Computed values

We ran GGA-PBEsol on vanadium incorporated on the carbon sublattice in 3C-SiC [F4̄3m, No. 216] (net charge +1 e, 2 unpaired e⁻, V relaxed off-site as in an interstitial-vacancy complex) and found that its shortest V–C distance among the neighbors of V and of its initial site is 2.04 Å, its length of each of the 2nd through 3rd shortest V–C contacts, counting neighbors of V and of its unrelaxed position is 2.09 Å, its d(V–Si) for the 3 closest Si neighboring V or its starting site is 2.26 Å, its distance r(V–Si) to the 4th–5th closest Si (counting the neighbours of V and those of its starting position) is 2.50 Å and its d(V–Si) for the 6th closest Si atom among the neighbours of V and of its initial site is 3.22 Å.